Nb self-diffusion along the Σ3 (112)[1-10] symmetric tilt grain boundary in bcc Nb / RPBE (remark: the same calculation in r2SCAN missed its lab check; may depend on the cell's width) / migration barrier of the Nb self-interstitial (along [1-10]) 1.00 eV